DFT results

Within HSE06 hybrid DFT, orthorhombic KScZr2O6 [Amm2, no. 38] is found to have a theoretical minimum direct energy gap of 5.540 eV. Within HSE06@PBE, cubic cesium hexabromoselenate(IV) (Cs2SeBr6) [Fm-3m, no. 225] (+0.5% (001) biaxial strain) is found to have a theoretical minimum direct energy gap of 2.871 eV. Within HSE06@PBE, hexagonal barium diiodide (BaI2) [P-62m, no. 189] is found to have a theoretical minimum direct energy gap of 3.771 eV. Within DFT-LDA, alpha-LiH2N [I-4] (+0.75% shear strain between [001] and [110]) is found to have a theoretical minimum direct energy gap of 3.328 eV.